Nb6AlSi2C3 (space group Cmcm) was studied in PBEsol, where its formation energy referenced to the P63/mmc phases of Nb2AlC and Nb2SiC equals 10.80 meV atom⁻¹.